HgPb3Se4 (P-43m)
functional: PET-OMAD-S (machine-learned potential)
remark: doubtful: the cell and its end members may not have kept one structure
energy of mixing ΔE_mix (reference states: HgSe and PbSe, both in space group F-43m): 13.28 meV per atom